First-principles data

ZnCd3S2Se2 (Fmm2, No. 42) was studied in DFT (PBE), where its Zn–neighbour distance averaged over the 4 closest atoms equals 2.433 Å. HgMgZn4S4Se2 (Cm, No. 8) was studied in r2SCAN meta-GGA, where its Zn–neighbour distance averaged over the 4 closest atoms equals 2.393 Å and its Mg–neighbour distance averaged over the 4 closest atoms equals 2.460 Å.